First-principles data

formula, symmetry, case, functional, remark, result
Al₃GaSb₂As₂, #35, (001)-plane biaxial strain: +2.4%, DFT (PBEsol), doubtful, electron effective mass m* 0.12 mₑ
Ba₂ZrNbO₆, #123, "-2.4% (100) biaxial strain, out-of-plane dimension fixed", DFT (PBEsol), -, mean nearest-neighbour distance 2.176 Å; minimum first-shell distance around Zr 2.013 Å; longest Zr–neighbour distance in the first coordination sphere 2.062 Å
white tin (Sn), -, (001)-plane biaxial strain: +2%, DFT-LDA, -, DOS near EF (about ±0.2 eV) 0.533 states/eV per atom; mean magnitude of the group velocity on the Fermi surface 11.99 10⁵ m/s
LaAuCdCu, #216, P = 2 GPa, SevenNet-l3i5 (machine-learned potential), -, V/N 21.6 A^3/atom